r²SCAN+rVV10 with HSE06 band edges gives Bi incorporated on the Ga sublattice in zinc blende gallium antimonide [F-43m] (in the growth that favours it most, with chemical potentials relative to the elements of -0.03 eV for Bi and -0.42 eV for Ga) (remark: an unsure finite-size correction; not checked against measurements) a defect formation energy ΔH_D,q (q = +2, E_F = E_V) of 1.06 eV, a defect formation energy ΔH_D,q (q = +1, E_F = E_V) of 1.10 eV, a defect formation energy ΔH_D,q (q = 0, E_F = E_V) of 1.58 eV, a defect formation energy ΔH_D,q (q = -1, E_F = E_V) of 2.88 eV, a defect formation energy ΔH_D,q (q = -2, E_F = E_V) of 4.09 eV and an E_form (E_F at midgap) of 1.54 eV. r²SCAN-D4//ωB97X-D3(BJ) gives the reaction MoOCl3(g) + Si2Cl6(g) → MoO(SiCl3)Cl2(g) + SiCl4(g) (remark: not checked against measurements) an enthalpy of activation at 298 K (doublet pathway, from separated reactants) of 167.7 kJ mol⁻¹. TASK gives an O dangling bond (backed by one Ge) near the interface of GeO2 on Ge(110) (1.6 Å into the amorphous GeO2 from interface 1) (remark: one site in one model; shallow levels aren't counted; the defect moves or rebonds away from this site; a nearby site is lower; a lower state of another sort isn't counted; its rebonding leaves an atom further out short of a bond) an equilibrium charge state at E_F = E_VBM of Ge of 0.00 e and an equilibrium defect charge for the Fermi level at E_C of Ge of -1 e. harmonic transition-state theory on optB88-vdW//rev-vdW-DF2 predicts that the reaction Ni(acac)2* → Ni(acac)* + acac* on Ni/Si-terminated NiSi(111) precovered with 2.6 N(CH3)2 per nm² (1.54 nm² cell, acac: acetylacetonate) (remark: the same calculation in rev-vdW-DF2 missed its lab check on clean surfaces' barriers; the layer rearranges into a higher form than its reference, and a lower one may exist; a lower path may have been missed; any barrier to entering the layer is left out; may be too fast, as any rise to the separated fragments isn't counted; DFT didn't follow the whole path) has a log10 of the reactive uptake coefficient at 300 °C, excluding site blocking by the layer of 0.0.